DFT results

Q: What does DFT (r2SCAN) give for the 24 Zn atoms in amorphous InGaZnO4 (cooled at 270 K/ps) (defect-free, quenched sample 4) (remark: such values missed their lab check; a learned potential made the glass)?
A: The mean size of the quadrupole coupling C_Q of ⁶⁷Zn (over all) is 24.8 MHz, the mean size of the quadrupole coupling C_Q of ⁶⁷Zn (over the 17 bonded to 4 O) is 24.4 MHz and the mean size of the quadrupole coupling C_Q of ⁶⁷Zn (over the 5 bonded to 5 O) is 23.5 MHz.

Q: What does r2SCAN with semicore states give for the 14 Zn atoms in a-In–Ga–Zn–O with cation ratio In:Ga:Zn = 2:2:1 (quenched structure 5, no defects) (remark: such values missed their lab check; a learned potential made the glass)?
A: The mean size of the quadrupole coupling C_Q of ⁶⁷Zn (over all) is 18.1 MHz and the mean size of the quadrupole coupling C_Q of ⁶⁷Zn (over the 12 bonded to 4 O) is 18.9 MHz.